First-principles data

Crystal & Symmetry & Case & Method & Remark & Substitutional energy [eV] \\
\hline
PdCu7 & Fm-3m & Ag_Pd center, 1 in 4 & MACE-MPA-0 (machine-learned potential) & - & 0.87 \\
Ca2PdAl3 & R-3m & In_Al center, 1 in 12 & AM05 & doubtful: it includes the strain energy of another functional's geometry & 0.04 \\
TaMnCo2 & Fm-3m & Mo substituting for Mn, 1 in 8 & DFT (PBEsol) & - & 0.97 \\
Ba2PtSi & Amm2 & Sr_Ba center (next to 6 Ba, 3 Pt and 4 Si), 1 in 16 & r2SCAN meta-GGA & - & 0.00 \\
mitrofanovite Pt3Te4 & R-3m & S substituting for Te (site 1 of 2), 1 in 16 & r2SCAN meta-GGA & - & 0.29 \\
Hf3ZrS3Se5 & P1 & I_Se center (site 1 of 5), 1 in 10 & SevenNet-0+D3(BJ) (machine-learned potential) & - & -0.02 \\
romarchite (SnO) & - & Si_Sn center, 1 in 16 & rev-vdW-DF2 & - & 0.16 \\
Mg2CdZn2O5 & Imm2 & Hg_Zn center (site 1 of 2), 1 in 10 & SG4 & doubtful: it includes the strain energy of another functional's geometry & 2.47 \\
orthorhombic SiSe2 & - & W_Si center, 1 in 16 & r2SCAN+D3(BJ) & - & 2.45 \\
TbRuGa3 & Pm-3m & Ag_Ru center, 1 in 6 & SevenNet-l3i5 (machine-learned potential) & - & 0.52 \\
Pa3P4 & I-43d & Cl_P center, 1 in 16 & DFT (PBEsol) & - & 0.08 \\
Sc8Hf2Zr & P-1 & Ti substituting for Sc (next to 2 Hf, 9 Sc and 1 Zr), 1 in 24 & DFT (PBEsol) & - & 0.26 \\
Mg4Ag2Cu & R-3m & Al substituting for Mg (11-fold site), 1 in 16 & DFT (PBEsol) & - & -0.02 \\
Cr4GeC2P & P-6m2 & S_P center, 1 in 4 & MACE-MPA-0 (machine-learned potential) & - & 0.25 \\
La5GaTe8 & I-4 & Y substituting for La (site 2 of 2), 1 in 10 & r2SCAN meta-GGA & - & 0.75 \\
pyrite-type PdN2 & Pa-3 & Sc substituting for Pd, 1 in 8 & optB88-vdW & doubtful: it includes the strain energy of another functional's geometry & -3.88 \\
Sc3VRu4 & R-3m & Ti_V center, 1 in 4 & r2SCAN meta-GGA & - & -0.70 \\
AgAuS2 & P-1 & Cd substituting for Ag, 1 in 9 & optB86b-vdW & doubtful: it includes the strain energy of another functional's geometry & -0.68 \\
Ca2PtGe3 & P6/mmm & Ga_Ge center, 1 in 12 & PET-OMat-S (machine-learned potential) & - & 0.12 \\
ordered CdS0.25Se0.75 & P3m1 & Ag_Cd center (site 3 of 8), 1 in 24 & MACE-MPA-0 (machine-learned potential) & - & 1.15 \\
W2As3 & C2/m & Zn_W center (8-fold site), 1 in 12 & BLYP & doubtful: it includes the strain energy of another functional's geometry & 1.13 \\
Ti4NbAl5 & Cm & Pb_Al center (next to 6 Al, 2 Nb and 4 Ti), 1 in 15 & HSE06 hybrid DFT & - & 1.36 \\
TiTaWMo & F-43m & Cr_Mo center, 1 in 8 & DFT (PBEsol) & - & 0.48 \\
Fe2Si3 & P-3m1 & Ru_Fe center, 1 in 18 & r2SCAN meta-GGA & - & -0.29 \\